Computed values

w-AlN, Na incorporated on the Al sublattice, charge +2, spin 1, about C3v symmetry, nucleus: N with 3 Al at 1.91 Å and 1 Na at 2.28 Å, 3.58 Å from the atom with the most spin by r²SCAN on HSE06 geometries (remark: the ground state is unsure; may be spin-contaminated; in a test radical the isotropic part was over 25% off the all-electron value) -> isotropic ¹⁴N hyperfine coupling a -19.5 MHz, axial ¹⁴N hyperfine coupling b (A∥ = a + 2b) -16.2 MHz
h-BN, Be-vacancy pair (Be$_\text{B}$–Va$_\text{N}$), at the measured lattice, charge +1, spin 1/2, about Cs symmetry, nucleus: N with 3 B at 1.38 to 1.48 Å, 1.38 Å from the atom with the most spin, mean of 2 alike, the higher in isotropic coupling's size of 2 such by PBEsol on HSE06 geometries (remark: this charge is never the stable one) -> isotropic ¹⁴N hyperfine coupling a 5.63 MHz, axial ¹⁴N hyperfine coupling b (A∥ = a + 2b) 2.22 MHz, net spin on the atom (in its Voronoi cell) 0.027 electrons